Q: What does PBEsol+D3(BJ) give for β-brass (CuZn) in Pm-3m?
A: The theoretical energy band gap is 0.00 eV.
In the lab, it shows a band gap of 0 eV (metallic, no gap).

Q: What does PBE+D3(BJ) give for a neutral Vac_Te center (site 2 of 5) in BiSb3SeTe5 in Cm (30 atoms per supercell)?
A: The average outward displacement of the defect's nearest neighbors is -0.177 Å and the largest host-atom relaxation distance is 0.193 Å.

Task: estimate the DFT (PBEsol) result for a neutral Vac_Li center in inverse perovskite strontium lithium hydride (40 atoms per supercell).
Answer: average outward displacement of the defect's nearest neighbors 0.045 Å and largest host-atom relaxation distance 0.061 Å

Q: What does DFT-LDA give for the (11-20) surface plane of ordered CdSe0.5Te0.5 in P3m1 (8.9 Å thick layer) (remark: doubtful: it includes the strain energy of another functional's geometry)?
A: The surface formation energy is 0.36 J/m2.

Task: estimate the PET-OMAD-S (machine-learned potential) result for the (100) surface plane of zirconium silicon selenide in P4/nmm (7.2 Å thick layer).
Answer: surface formation energy 1.64 J/m2

Task: estimate the DFT (PBEsol) result for the (11-20) surface plane of GdLaO3 in P3m1 (5.7 Å thick layer).
Answer: ionization potential (IP) 3.66 eV

Task: estimate the DFT-LDA result for the (101) surface plane of Cu2GeSe4 in I-42m (9.5 Å thick layer) (remark: doubtful: it includes the strain energy of another functional's geometry).
Answer: surface formation energy 0.46 J/m2

Task: estimate the SevenNet-0 (machine-learned potential) result for the (11-20) surface plane of InBP2 in P3m1 (7.3 Å thick layer).
Answer: surface formation energy -0.09 J/m2

Task: estimate the DFT (PBEsol) result for LaNi2Si2 in I4/mmm.
Answer: V/N 15.9 Å³/atom

Task: estimate the HSE06 hybrid DFT result for the (0001) surface plane of hexagonal gadolinium oxide in P-3m1 (17.5 Å thick layer).
Answer: theoretical energy band gap 5.26 eV
As measured, bulk Gd2O3 (bixbyite, Ia-3) has a band gap of 5.3 eV.

Task: estimate the DFT-LDA result for Hf2CN in P4/mmm.
Answer: electronic DOS in a window of about ±0.4 eV centered on the Fermi energy 0.213 states/eV per atom, VRH shear modulus G 215.4 GPa, VRH-averaged elastic modulus E 517.6 GPa, enthalpy of mixing ΔH_mix from the Fm-3m end members HfN and HfC -59.91 meV atom⁻¹, VRH Poisson's ratio 0.202 and aggregate compressional wave velocity VP 6.473 km/s

Task: estimate the HSE06@PBE result for the (11-20) surface plane of rosiaite-type calcium metaantimonate (5.3 Å thick layer).
Answer: electron affinity χ 5.04 eV